DFT results

| Compound | System | Theory | Eckart-barrier tunneling enhancement factor at the highest saddle point at 100 °C | Eckart-barrier tunneling enhancement factor at the highest saddle point at 200 °C | Eckart-barrier tunneling enhancement factor at the highest saddle point at 300 °C | Eckart-barrier tunneling enhancement factor at the highest saddle point at 400 °C |
|---|---|---|---|---|---|---|
| gas-phase abstraction Pt(CH3)2(cod) + OH → Pt(cyclo[CH2CH2CHCHCH2CHCHCH])(CH3)2 + H2O | cod: 1,5-cyclooctadiene | ωB97M-V//ωB97X-D3(BJ) | 1 | 1 | 1 | 1 |
| gas-phase ligand exchange Pt(acac)2 + Si2H6 → PtH(acac) + CH3C(O)CHC(CH3)OSiH2SiH3 | acac: acetylacetonate | ωB97M-V//ωB97X-D3(BJ) | 1 | 1 | 1 | 1 |